Computed values

NbMoB2 in Amm2, (113) surface; r²SCAN; specific surface energy: 3.2 J m⁻²
Cs2ZrCl6 in Fm-3m; HSEsol; magnetic moment: 0.0 μB/atom